At the DFT-r2SCAN level, amorphous Si58Al28Zr14 oxynitride with 7% N (remark: a learned potential made the glass) shows a static dielectric constant of 6.86.
According to r2SCAN+rVV10, Zn0.54Al0.31Ga0.15Ox glass (remark: a learned potential made the glass) has a density of 4.545 g/cm³, a Young's modulus of 101 GPa, a mean coordination of the cations of 4.21, a mean bond length of 1.902 Å and a formation energy of -2.20 eV/atom.
According to r2SCAN+rVV10, GaInSnZnOx glass (Ga:In:Sn:Zn = 78:10:7:5) (remark: a learned potential made the glass) has a density of 5.586 g/cm³, a Young's modulus of 120 GPa, a mean coordination of the cations of 4.80, a mean bond length of 1.941 Å and a formation energy of -1.95 eV/atom.
At the DFT-HSE06 level, As–Sb–Te glass (41 at.% As, 18 at.% Sb and 41 at.% Te) (remark: a learned potential made the glass) shows a computed gap without tail states of 1.31 eV.
At the r2SCAN+rVV10 level, amorphous In54Zn46 oxide (remark: a learned potential made the glass) shows a density of 6.410 g/cm³, a Young's modulus of 98.7 GPa, a mean coordination of the cations of 4.92, a mean bond length of 2.091 Å and a formation energy of -1.67 eV/atom.
At the r2SCAN with HSE06's shift level, Ge–As–Te glass (27 at.% Ge, 5 at.% As and 68 at.% Te) (remark: a learned potential made the glass) shows a refractive index at 1550 nm of 4.536.
At the DFT-r2SCAN level, Si0.63Na0.23P0.08Ba0.06Ox glass (remark: a learned potential made the glass) shows a static dielectric constant of 5.52.
At the DFT-r2SCAN level, amorphous Hf94Si6 oxide (remark: a learned potential made the glass) shows a static dielectric constant of 16.9.
At the r2SCAN with HSE06's shift level, Zr-Al-Hf-Y-O-N glass (cation ratio Zr:Al:Hf:Y = 47:31:11:11, N/(N+O) = 0.12) (remark: a learned potential made the glass) shows a computed Tauc gap of 4.29 eV and a refractive index at 633 nm of 2.113.
According to r2SCAN with HSE06's shift, Si0.54Ge0.19B0.15Zn0.12Ox glass (remark: a learned potential made the glass) has a computed Tauc gap of 5.58 eV and a refractive index at 633 nm of 1.535.
At the r2SCAN+rVV10 level, amorphous Ta61Ba39 oxide (remark: a learned potential made the glass) shows a density of 6.738 g/cm³, a Young's modulus of 57.6 GPa, a mean coordination of the cations of 6.43, a mean bond length of 2.354 Å and a formation energy of -3.20 eV/atom.
According to DFT-r2SCAN, non-crystalline Fe–Zr–B (61 at.% Fe, 8 at.% Zr and 31 at.% B) (remark: a learned potential made the glass) has a density of 7.050 g/cm³, a mean coordination of 11.8, a mean bond length of 2.458 Å and a formation energy of -0.0828 eV/atom.
At the r2SCAN with HSE06's shift level, amorphous In57Zn22Sn13Ga8 oxide (remark: a learned potential made the glass) shows a refractive index at 633 nm of 2.116.
According to DFT-r2SCAN, amorphous Si41La39Al20 oxide (remark: a learned potential made the glass) has a formation energy of -3.317 eV/atom.
According to r2SCAN with HSE06's shift, Sn0.44Ge0.26Zn0.25In0.05Ox glass (remark: a learned potential made the glass) has a refractive index at 633 nm of 2.009.
At the DFT-r2SCAN level, non-crystalline Fe–Cr–P (70 at.% Fe, 9 at.% Cr and 21 at.% P) (remark: a learned potential made the glass) shows a density of 6.969 g/cm³, a mean coordination of 12.2, a mean bond length of 2.568 Å and a formation energy of -0.0893 eV/atom.